## Mg3RhZn (Pmmn)
r2SCAN results
Rh–Zn nearest-neighbor distance: 2.49 angstrom
Mg–Rh nearest-neighbor distance: 2.60 angstrom

## YOF (P21/c)
r2SCAN results
bulk elastic modulus: 129 GPa

## AlF5Ni (Immm)
HSE06 results
theoretical smallest valence-to-conduction band separation at the same k-point: 5.95 eV

## CaRu2GeC (Cmcm)
r2SCAN results
electric field gradient (EFG) Vzz at calcium nuclei: -0.47 ×10²¹ V/m²
quadrupole asymmetry parameter for calcium: 0.06
magnitude of the Ca quadrupole coupling constant: 0.461 MHz
highest ν_NQR(Ca): 0.099 MHz
electric field gradient (EFG) Vzz at ruthenium nuclei: -8.46 ×10²¹ V/m²
quadrupole asymmetry parameter for ruthenium: 0.80

## B4Co4Tm (P42/nmc)
r2SCAN results
remark: 4f levels left out
theoretical energy gap: 0.00 eV

## AgCl6Na2Sn (R3)
r2SCAN+rVV10 results
(ρλ)_max (worst transport axis): 69.7 ×10⁻¹⁶ Ω m²

## Cl6InTl2Y (R3)
r2SCAN+rVV10 results
energy above the hull (EAH): 60 meV per atom
energy of cohesion: 3.71 eV/atom
crystal density: 4.51 g/cm³
ΔEf with SOC: -1.713 eV/atom

## Pd2Sc3Zn (P4/mmm)
r2SCAN results
width of the hyperbolic region: 0.00 eV
mean ε2 over 800–2500 nm (interband only, no Drude term): 30